With HSE06 hybrid DFT, we obtain for K3BiAs6Se12 (P-3) (+1% [1-100] uniaxial strain) a theoretical Eg of 2.12 eV. With r2SCAN meta-GGA, we obtain for the Nb-Co-Ag compound NbCo2Ag (Pm-3m) (remark: doubtful: two programs disagree under PBEsol) an optical constant n at 589 nm of 3.834 and a k at 193 nm of 2.166.